crystal, space group, system, theory, result
Mn3Fe2Co2, No. 160, +1% biaxial strain parallel to (0001), r²SCAN+rVV10, computed bandgap 0.00 eV
Hg3Zn5S7Se, No. 156, -, DFT (LDA), average volume per atom 21.4 A^3/atom